DFT results

tetragonal Ta2ZnAl5 [P4/mmm, #123], (1 1 2) face by r²SCAN => WF 4.30 eV
monoclinic Cr3Al2Ge4 [C2, #5], (2 0 -1) face by r²SCAN => WF 4.39 eV
cubic Rh2Si [Fm-3m, #225], (1 1 0) face by r²SCAN => WF 4.82 eV
rhombohedral SbPo2Te2 [R-3m, #166], (01-15) face by r²SCAN+rVV10 => WF 4.39 eV